* Cr1 Mn1 Ru1 Sb1 (No. 216): DFT-r2SCAN volume magnetization μ_0M 0.31 T, electron spin polarisation at ε_F -72 %